Simulation summary

ωB97X-D3(BJ) run on gas-phase reaction of RhH(CO)3 with HF giving the oxidative-addition product RhH2F(CO)3 finished: F-H distance (broken bond, in the product) = 2.49 Å, F-H Mayer bond order (broken bond, in the product) = 0.00, Rh-F distance (new bond in the product) = 1.98 Å, Rh-F Mayer bond order (new bond in the product) = 0.64, Rh-H distance (new bond in the product) = 1.55 Å, Rh-H Mayer bond order (new bond in the product) = 0.86